First-principles data

When the (110) CoNiZn$_{2}$ surface (Fm$\bar{3}$m) (slab thickness = 4.0 Å) is calculated with DFT (r2SCAN) (remark: doubtful), the WF is 4.33 eV.
We ran SCAN+rVV10 on the (110) Pb$_{5}$S$_{4}$Se surface (I4/m) (slab thickness = 13.3 Å) and found that its ionization energy is 4.80 eV.
When a (100) film of MgZrSb (about 11 Å thick (on the ordered crystal's own axes), with Zn for the outermost Mg) is calculated with DFT (r2SCAN), the WF is 3.93 eV.
We ran DFT (r2SCAN) on Ge substituting for As (6-fold site) in SrAs3 (C2/m) (2.08% Ge) and found that its electronic density of states near the Fermi level (within about 0.4 eV) is 0.093 states/eV per atom.
We ran DFT (LDA) on the (100) AgSbS surface (Pnma) (slab thickness = 12.3 Å) and found that its ionization energy is 4.92 eV.
When Mn$_\text{In}$ in wurtzite InN (doped with 6.25% manganese) is calculated with DFT (r2SCAN), the M$_{tot}$ per cell is 3.926 μ_B and the largest local magnetic moment (spin contribution) is 3.373 μ_B.
When Xe$_\text{i}^{×}$ in Y$_{3}$Fe$_{4}$Si$_{4}$ (I$\bar{4}$3m) (cell size N$_{atoms}$ = 33) is calculated with DFT (r2SCAN), the electronic density of states near the Fermi level (within about 0.4 eV) is 0.637 states/eV per atom.
We ran DFT (r2SCAN) on V$_\text{Se}^{×}$ in Sr$_{3}$SSe$_{2}$ (Immm) (cell size N$_{atoms}$ = 30) and found that its calculated maximum gap around the Fermi energy is 2.156 eV and its calculated energy of the lowest unoccupied state relative to the highest occupied state is 0.395 eV.
When the (110) beta-Co$_{2}$P$_{2}$O$_{7}$ surface (slab thickness = 15.0 Å) is calculated with DFT (r2SCAN) (remark: doubtful: the cell isn't fully relaxed), the CBM depth below vacuum is 4.74 eV.
When Sb$_\text{Te}$ (site 3 of 4) in Cd$_{5}$ZnS$_{2}$Te$_{4}$ (P1) (substitution level 1/8) is calculated with optB88-vdW, the calculated energy of the lowest unoccupied state relative to the highest occupied state is 0.000 eV.
We ran DFT (r2SCAN) on Si$_\text{Al}$ (3-fold site) in RhAl$_{3}$ (P6$_{3}$/mmc) (substitution level 1/24) and found that its substitution energy is 0.98 eV.
When Zn substituting for Pd (site 2 of 3) in Hf4RhPd3 (Pm) (1 in 12) is calculated with r2SCAN+rVV10, the electronic density of states near the Fermi level (within about 0.4 eV) is 0.718 states/eV per atom.
We ran DFT (r2SCAN) on Ga$_\text{As}^{×}$ in GaAlPAs (Pmm2) (cell size N$_{atoms}$ = 32) (remark: doubtful) and found that its M$_{tot}$ per cell is 0.223 μ_B and its largest local magnetic moment (spin contribution) is 0.049 μ_B.
We ran DFT (PBEsol) on a neutral O vacancy (site 1 of 2) in Ba2AgB2O6 (C2/m) (66-atom cell, from the pure elements) and found that its defect formation enthalpy ΔH$_{f}$ is 3.22 eV.
When Os$_\text{Ru}$ in EuRu$_{2}$P$_{2}$ (I4/mmm) (substitution level 1/10) is calculated with HISS, the electronic density of states near the Fermi level (within about 0.4 eV) is 0.242 states/eV per atom, the spin polarization around the Fermi energy is 13.17 %, the M$_{tot}$ per cell is 34.96 μ_B and the largest local magnetic moment (spin contribution) is 6.929 μ_B.
We ran DFT (r2SCAN) on S$_\text{N}$ (next to 1 Si) in CaSc$_{2}$SiN$_{4}$ (Cmcm) (substitution level 1/16) and found that its cell parameter a is 3.135 Å, its lattice parameter b is 11.10 Å, its c lattice constant is 11.29 Å, its average distance from the dopant site to its nearest neighbor is 2.126 Å and its volume change per atom is 3.848 %.
We ran DFT (PBEsol) on the (100) La$_{2}$Sc$_{2}$Bi$_{2}$P surface (I4/mmm) (slab thickness = 9.7 Å) and found that its WF is 3.29 eV.
We ran DFT (r2SCAN) on VS (P$\bar{6}$m2) and found that its electronic density of states near the Fermi level (within about 0.2 eV) is 0.734 states/eV per atom and its average electron speed at the Fermi level is 3.540 10⁵ m/s.
We ran DFT (PBEsol) on the (001) surface of BaPtIn2 (Cmcm) (12.0 Å film) and found that its WF is 3.75 eV.
We ran DFT (LDA) on the (010) surface of Ca3Zn2Si4 (C2/m) (8.2 Å film) and found that its WF is 3.72 eV.
When Zn$_\text{In}$ (4-fold site) in CaIn$_{5}$O$_{8}$ (F$\bar{4}$3m) (substitution level 1/20) is calculated with hybrid DFT (HSE06) (remark: doubtful), the substitution energy is -1.05 eV.
We ran DFT (PBEsol) on the (11$\bar{2}$0) AlB2-type GdB$_{2}$ surface (slab thickness = 8.2 Å) and found that its γ$_{surf}$ is 2.04 J m⁻².
We ran DFT (r2SCAN) on Ti$_{2}$W$_{2}$CrMoCo$_{10}$ (Imm2) and found that its electronic density of states near the Fermi level (within about 0.4 eV) is 0.934 states/eV per atom, its spin polarization around the Fermi energy is -6.26 % and its largest local magnetic moment (spin contribution) is 2.144 μ_B.
Measurements on undoped ZnSnAs2 (I-42d) find a band gap of 0.73 eV. We ran r2SCAN+D3(BJ) on Be$_\text{Zn}$ in chalcopyrite ZnSnAs$_{2}$ (substitution level 1/8) and found that its calculated maximum gap around the Fermi energy is 0.532 eV and its calculated energy of the lowest unoccupied state relative to the highest occupied state is 0.532 eV.
We ran DFT (PBEsol) on Tb$_{3}$Y$_{2}$Ru$_{2}$O$_{12}$ (C2/m) (remark: doubtful) and found that its electronic density of states near the Fermi level (within about 0.4 eV) is 1.108 states/eV per atom.
We ran SCAN on Cu$_{2}$MnSiS$_{4}$ (I$\bar{4}$2m) and found that its total magnetic moment per atom is 0.62 Bohr magnetons per atom.
We ran DFT (PBEsol) on V$_\text{Nb}^{×}$ (site 1 of 2) in Ta$_{5}$Nb$_{3}$C$_{8}$ (P4/mmm) (cell size N$_{atoms}$ = 32) and found that its electronic density of states near the Fermi level (within about 0.4 eV) is 0.324 states/eV per atom.
When the (001) K$_{4}$InBr$_{5}$ surface (I4/m) (slab thickness = 13.1 Å) is calculated with DFT (PBEsol), the CBM depth below vacuum is 1.45 eV.
We ran DFT (r2SCAN) on the (10-10) surface of Cu11Al (P-62m) (7.6 Å film) and found that its mean distance to the closest neighbouring atom is 2.456 Å, its z$_{max}$ − z$_{min}$ of the slab's atomic positions is 6.202 Å and its shortest interatomic contact is 2.439 Å.
When AuCuInSn$_{3}$ (P3m1) is calculated with vdW-DF-C09, the electronic density of states near the Fermi level (within about 0.4 eV) is 0.389 states/eV per atom.
We ran B3PW91 on V$_\text{Se}^{×}$ (next to 2 Mn) in CsGdMnSe$_{3}$ (Cmcm) (cell size N$_{atoms}$ = 36) (remark: not the ground state) and found that its largest local magnetic moment (spin contribution) is 6.867 μ_B.
We ran DFT (r2SCAN) on Ti$_{12}$FeCo$_{3}$ (C2/m) and found that its ΔE$_{f}$ is -0.12 eV per atom.